Computed values

Formula	Space group	Method	Nearest neighbours (Zn–N) [Å]	Nearest neighbours (Sr–N) [Å]	Nearest neighbours (Zn–Sb) [Å]
Sr2ZnSbN	P21/m	r²SCAN+rVV10	1.89	2.47	2.60